First-principles data

HSE06 run on (104̄)-oriented Mn₃(PO₄)₂ surface in #14, top layer O, then O, from the bulk band edges finished: CBM depth below vacuum = 2.89 eV
r2SCAN run on (010)-oriented TbRhO₃ surface in #62, top layer a half layer of Rh, then O, from the bulk band edges (remark: 4f levels left out) finished: CBM depth below vacuum = 4.85 eV
HSE06 run on (100)-oriented C₃H₈Cl₅N₂NaO₂Os surface in #2, top layer Cl (out of H₂ClO), then H₂O (out of H₂ClO) and Cl, from the bulk band edges finished: CBM depth below vacuum = 5.40 eV
HSE06 run on (112̄0)-oriented 2H-SiC surface in #186, top layer SiC, then SiC, from the bulk band edges finished: CBM depth below vacuum = 3.06 eV [observed: SiC (4H, P63mc): electron affinity = 3.17 eV]